Simulation summary

[rev-vdW-DF2 with spin-orbit coupling] AbA BcB CaC AbA homostructure of 4 WS2 monolayers, notation starts at the bottom, capitals mark anions, charge added by symmetric dual gating, carriers thermalized at 300 K, structure kept fixed, step is the potential change from the lower vacuum to the upper, each extrapolated to the plane centered between the outermost atoms (remark: the same calculation in r2SCAN+rVV10 missed its lab check): out-of-plane potential step at hole sheet concentration ps = 3×10¹³ cm⁻² = -62.7 mV, out-of-plane potential step at hole sheet concentration ps = 1×10¹³ cm⁻² = -127.9 mV, out-of-plane potential step at hole sheet concentration ps = 0.3×10¹³ cm⁻² = -164.1 mV, electrostatic potential step Δφ in the undoped limit = -182.1 mV, electrostatic potential difference across the stack at an electron concentration of 0.3×10¹³ cm⁻² = -153.2 mV, electrostatic potential difference across the stack at an electron concentration of 1×10¹³ cm⁻² = -99.3 mV
[HSE06 on r2SCAN geometries] a-InGaZnO4 (cooling rate 3 K/ps), In atom (bonded to 6 O at 2.10 to 2.26 Å), quenched structure 7, no defects (remark: such values missed their lab check, which had only other elements; a learned potential made the glass): QCC C_Q for In-115 = 198 MHz
[transition-state theory on HSE06-D3(BJ) on r2SCAN+rVV10 geometries] one N2 molecule on free-standing pristine hexagonal bilayer SiO2 (remark: not checked against measurements; rough, by a factor of ten or more; no tunnelling): log10(k/s⁻¹) for crossing the permeation barrier, per pore, from the gas at 1 bar and 25 °C = -10.0, log10(k/s⁻¹) for crossing the permeation barrier, per pore, from the gas at 1 bar and 400 °C = -1.6
[optB88-vdW//r2SCAN+rVV10] amorphous Si3N4, surface groups: 4.3 NH2/nm² + 4.3 NH/nm², full inhibitor layer of methanesulfonic acid (bound by MeSO3H + NH2* → CH3SO3* + NH3), grafting density 3.4 molecules/nm², 1.16 nm² simulation cell (remark: r2SCAN+rVV10 missed its lab check on layers' densities and losses; one patch of a glass that a learned potential made; the slab has a lower form): mean reaction energy, ΔE_rxn, per molecule = -1.01 eV, reaction energy for refilling the vacancy left by the most weakly bound molecule = -0.92 eV
[r2SCAN] Cu at the Σ13 (31-40)[0001] symmetric tilt grain boundary in hcp Ru, substituting on the most compressed Ru site, one solute atom per 0.83 nm² (remark: this method missed its lab check): E_seg relative to a substitutional site in bulk Ru (negative if bound) = -0.41 eV
[r2SCAN] Cl-doped amorphous In-Zn-O (one Cl_O, In:Zn = 1:1), charge +1, as a chloride ion, with Cl bonded to Zn at 2.46 Å, In at 2.62 Å, In at 2.69 Å, In at 2.82 Å (remark: a learned potential made the glass): highest harmonic frequency from a partial Hessian of the defect atoms only = 249 1/cm, Bader effective charge of that Cl = -0.68 e
[ωB97M-V//ωB97X-D3(BJ)] reaction PH(NH2)(g) + e⁻ → PH⁺(g) + NH2⁻(g) + e⁻ (remark: not checked against measurements; a structure keeps a stray imaginary mode): reaction threshold energy from thermochemistry at 0 K = 12.68 eV
[LC-ωPBE-D3(BJ)/SMD//B3LYP-D4] the aqueous oxidation of the Ge-Si bond of GeH(SiH3)F-SiH3 (a cluster model of SiGe) by H2O2, 3 further explicit waters, etchant at 1 mol/L, multistep oxidation (remark: this method missed its lab check; in ωB97M-V/SMD it lies below a neighboring minimum, so is no barrier from that side): G(TS1) − ΣG(isolated reactants) at 25 °C (Si–O bond formation and 2 H transfers) = 82.2 kJ mol⁻¹
[rev-vdW-DF2] P_Sc in Al3Sc(111) (Al/Sc-terminated, site depth 4.9 Å), P shifts off the site during geometry optimization (remark: this method missed its lab check on pure metals): substitution energy of P for Sc (P referenced to gas-phase PH3 minus 3/2 H2, Sc to solid Sc) = 2.33 eV
[HSE06-D3(BJ)//r2SCAN+rVV10] fluorinated wz-ZnO(10-10), 11.9 F nm⁻², ligand transfer F* + HCl → Cl* + HF, which hands Cl to a top Zn atom (originally bonded to 4 F and 1 O), cell area 1.34 nm² (remark: not checked against measurements; includes a rearrangement after desorption; the surface is metastable, as it has a lower form): desorption energy of the volatile product = -0.12 eV
[r2SCAN] CuAl2 [I4/mcm], interstitial Br, most stable site, Br next to 4 Al and 4 Cu, host Al displaced off the lattice sites: QTAIM atomic charge q(Br) = -1.16 e, Br Bader volume = 23.3 Å³
[r2SCAN] amorphous Ga-Zn oxide (Ga:Zn = 5:1), Zn atom (neighbours O at 1.99, 2.03, 2.21 and 2.42 Å; H at 1.82 Å; nearest metal Ga at 3.00 Å; 1.82 Å from the defect) at an O vacancy holding one H (charge 0; as H on metal; the missing O was bonded to 2 Ga and 1 Zn; nearest metals Ga at 1.9 Å, Ga at 2.0 Å, Zn at 2.3 Å, Ga at 3.2 Å and Ga at 3.3 Å) (remark: a learned potential made the glass; it may ionize in a larger cell; this form is never the stable one in HSE06): integrated s spin density within the atom's PAW sphere = 0.006 electrons, p component of the local spin magnetization in the PAW sphere = 0.006 electrons, d-projected spin population within the atomic PAW sphere = 0.003 electrons
[ωB97X-D3(BJ)] gaseous ZnEt2(OH2)⁺, doublet, cation of: aquadiethylzinc: shortest center-to-ligand Zn-C distance = 1.987 Å, maximum centre-to-ligand Zn–C distance = 2.152 Å, Zn–O distance = 2.079 Å, angle subtended at Zn by two C atoms = 126 °, smallest C–Zn–O bond angle = 103 °, maximum bond angle θ(C-Zn-O) = 131 °
[HSE06 on r2SCAN+rVV10 geometries] polar Pca2₁ ZrO2 with cation-site fractions of 3.12% Ga and 3.12% Ta, no applied stress, one quasirandom Zr30GaTaO64 supercell, lowest-energy route found for polarity inversion of 32 f.u., path unconstrained (remark: not checked against measurements): ferroelectric switching energy barrier = 21.1 meV per formula unit
[optB88-vdW//rev-vdW-DF2] reaction cyclo[C(CCH2)CCHCHCH]* → cyclo[CCCHCHCH]* + CH2C* on Si-terminated NiSi2(111) (remark: not checked against measurements): reaction energy for separately adsorbed reactants and products = 0.54 eV
[scalar-relativistic PBE0] isolated system of one neutral beryllium atom and one neutral bromine atom, zero of energy at infinitely separated atoms, lowest electronic state obtained (remark: not checked against measurements): interatomic potential at 0.35 Å = 855.5 eV, interatomic potential at 0.4 Å = 622.9 eV, interatomic potential at 0.45 Å = 455.3 eV, interatomic potential at 0.5 Å = 336.5 eV, interatomic potential at 0.6 Å = 193.2 eV, interatomic potential at 0.7 Å = 118.8 eV
[r2SCAN with semicore states] amorphous mixed oxide of indium, gallium and zinc in the atomic proportions 4:2:3, In atom (bonded to 6 O at 2.09 to 2.31 Å), quenched structure 2, no defects (remark: such values missed their lab check, which had only other elements; a learned potential made the glass): QCC C_Q for In-115 = -140 MHz
[ωB97M-V//ωB97X-D3(BJ)] gas-phase dissociative ionization e⁻ + BCl2(NHMe) → BCl(NHMe) + Cl⁺ + 2 e⁻ (remark: not checked against measurements): reaction threshold energy from thermochemistry at 0 K = 18.27 eV
[PBEsol] a single F adatom on bare α-Al2O3(0001) (remark: not checked against measurements): adatom adsorption energy, E_ads = E(slab+atom) − E(slab) − E(atom) = -3.744 eV
[r2SCAN] c-elemental silicon, Mg_Si, spin state with total moment 3 μB for defect charge +1 and 2 μB for defect charge 0 (remark: the spin is unsure; one charge would lose its carrier to a band; such barriers missed their lab check, and real ones can be far lower): classical activation energy for hole capture at charge 0, from the CC diagram = 0.01 eV, ΔEb for h⁺ capture (Marcus), initial charge state 0 = 0.01 eV
[r2SCAN+rVV10] Si36N22C28H54 model of a-SiCN:H at 39 at% H, reaction Si-H + HCl → Si-Cl + H2 of one molecule with one Si-H bond, at one 1.49 Å bond picked as typical, with the attacked Si bonded to 1 H, 2 N and 1 C, and the leaving H to 1 Si, at the transition state (remark: the glass is a bond-switching model): imaginary normal-mode frequency with the remainder of the glass matrix immobilized = 500 1/cm, d(Si–H) between the attacked and leaving atoms = 2.09 Å, distance between the attacked Si and the Cl of the molecule = 2.84 Å, distance between the attacking molecule's chlorine and the transferring hydrogen = 2.00 Å, distance of the transferred hydrogen atom from the leaving hydrogen atom = 0.80 Å
[PBE0-D3(BJ)//ωB97X-D3(BJ)] the gas-phase dissociation AlH2(NCO) → AlH(NCO) + H (remark: not checked against measurements): bond cleavage energy at 0 K = 3.38 eV
[transition-state theory on HSE06-D3(BJ)//r2SCAN+rVV10] amorphous HfO2 with 6.7 OH per nm², HfI4 adsorbed on a full inhibitor layer of (dimethylamino)trimethylsilane (bound by SiMe3(NMe2) + H* → SiC3H9* + C2H7N; 2.5 per nm²), 1.19 nm² cell (remark: not checked against measurements; one patch of a glass that a learned potential made; with estimated vibrations): Arrhenius E_des for intact molecular desorption at 250 °C = 1.58 eV, log10 k_des (k_des in s⁻¹) for desorption of the intact molecule at 150 °C = 0.1, log10 k_des (k_des in s⁻¹) for desorption of the intact molecule at 250 °C = 3.7, log10 k_des (k_des in s⁻¹) for desorption of the intact molecule at 350 °C = 6.1
[rev-vdW-DF2] Al(EtCp) adsorbed on Al/Co-terminated CoAl(110) (remark: this method missed its lab check on binding energies): ΔG_ads (harmonic approximation, 200 °C, 10 Pa) = -1.80 eV, ΔG_ads (harmonic approximation, 300 °C, 10 Pa) = -1.53 eV, ΔG_ads (harmonic approximation, 400 °C, 10 Pa) = -1.25 eV
[scalar-relativistic r2SCAN] an isolated pair of neutral V and Ni atoms, lowest electronic state found, classical scattering by the repulsive part of the potential, Ni striking V at rest, by laboratory energy (remark: not checked against measurements): elastic stopping cross section at 215 eV = 320 eV Å², elastic stopping cross section at 646 eV = 599 eV Å², elastic stopping cross section at 2152 eV = 1090 eV Å², elastic stopping cross section at 6457 eV = 1710 eV Å²
[DD-RSH-CAM] ScAl7N8 [Cm], Sn on Al's site, an ordered alloy, on the 2a site with 4 N neighbours at a mean 1.91 Å (remark: a charge may not be stable; a further charge may be stable; this method missed its lab check): lowest stable net charge = -3 e
[r2SCAN] yttrium-doped tetragonal HfO2 (space group P42/nmc) with Y on 6.25% of its cation sites and compensating vacancies on 1.56% of its O sites, in-plane lattice fixed to the polar phase's (001) plane at -3% biaxial strain, most stable orientation of this phase, one Hf30Y2O63 special quasirandom structure (remark: not checked against measurements): ε∞ (mean) = 4.69
[r2SCAN+rVV10] otherwise H-covered Si(001)-2×1, reaction CH3* + H* → CH4(g) (recombinative desorption) at the two atoms of one dimer (Ge-CH3 and Ge-H), 2.36 nm² cell (remark: not checked against measurements): energy of reaction to the separated products = 1.18 eV, reaction energy ΔE before by-product desorption, products adsorbed = 1.00 eV, desorption energy of the gas-phase product = 0.18 eV
[B2GP-PLYP-D3(BJ)//ωB97X-D3(BJ)] gaseous InMe2(NC4H8), name: dimethyl(pyrrolidino)indium (remark: not checked against measurements): vertical ionization energy = 7.41 eV, AIE = 6.73 eV, electron affinity (adiabatic) = 0.31 eV, vertical electron detachment energy of the anion = 1.05 eV
[ωB97M-V//ωB97X-D3(BJ)] gas-phase dissociation HfCp(OMe)2⁺ → Hf(OMe)2⁺ + Cp (remark: not checked against measurements): ΔE_diss(0 K) = 4.81 eV
[LAK] Al8Mo3 [C2/m], after r2SCAN structural relaxation, unit cell with b < a < c (remark: its Fermi surface is small, so slight doping could change this greatly; it has a gap, or nearly one, in some functional, so may be no metal): resistivity-mean free path product ρλ in the constant-λ approximation (from the orientationally averaged conductivity) = 492 ×10⁻¹⁶ Ω m²
[r2SCAN+SOC] La3Sn4 [Cmcm], crystal structure from r²SCAN, cell edges a, b, c in order of increasing length: areal ballistic conductance for transport normal to the (111) plane = 0.204 ×10¹⁵ S/m²